amorphous InGaZnO4 (cooled at 3 K/ps), In atom (neighbours O at 2.09, 2.09, 2.13, 2.14 and 2.21 Å; nearest metal Ga at 3.04 Å; 5.07 Å from the defect) at an O vacancy (charge +1; the missing O was bonded to 3 In and 1 Zn; nearest metals In at 2.1 Å, Zn at 2.2 Å, In at 2.6 Å, In at 3.1 Å and In at 3.3 Å) | LAK on r2SCAN geometries (remark: not checked against measurements; a learned potential made the glass; it may ionize in a larger cell; the isotropic part lacks core polarization; this form is never the stable one in HSE06) | isotropic ¹¹⁵In hyperfine coupling 256 MHz | principal ¹¹⁵In hyperfine value (smallest in size) 253 MHz | principal ¹¹⁵In hyperfine value (middle in size) 254 MHz | principal ¹¹⁵In hyperfine value (largest in size) 263 MHz